Calculated properties

Calculations on orthorhombic Ta2WMoS8 (Imm2, #44) with r²SCAN+D3(BJ) yield a length of lattice vector a of 3.245 Å, a cell length b of 24.59 Å and a length of lattice vector c of 5.622 Å. Calculations on a substitutional Sb impurity at the Pb site (SbPb) (site 1 of 3) in rhombohedral Pb5S2Te3 (R-3m, #166) (site fraction 1/20) with HSE yield a computed largest energy gap near the Fermi level of 0.913 eV and a computed ε(lowest unoccupied) − ε(highest occupied) of 0.000 eV. With r²SCAN+rVV10, we obtain for Cu substituting for Co (site 2 of 2) in Co3Se4O10Cl2 (C2/m) (1 in 6) a computed largest energy gap near the Fermi level of 0.993 eV and a computed ε(lowest unoccupied) − ε(highest occupied) of 0.433 eV. With GGA-PBEsol, we obtain for tetragonal IrPt8(110) surface (I4/mmm, #139) (11.7 Å thick film) a computed bandgap of 0.00 eV.